Computed values

Task: estimate the r²SCAN+rVV10 result for polar orthorhombic (Pca21) Hf0.5Zr0.5O2 with Ca on 3.12% of the cation sites and W on 3.12% of the cation sites (stress-free, one quasi-random Hf15Zr15CaWO64 cell).
Answer: effective coordination number of tungsten 6.3, average bond distance of W to its bonded neighbors 1.970 angstrom, effective coordination number of oxygen 3.3 and average bond distance of O to its bonded neighbors 2.128 angstrom